We ran r2SCAN+U on MoO(PO4) (space group Cc) (at 600 K) and found that its median speed of heat-carrying phonons along the lowest-κ direction is 2.0 km s⁻¹ and its κ-weighted median phonon lifetime for transport along the least conductive direction is 3.4 ps.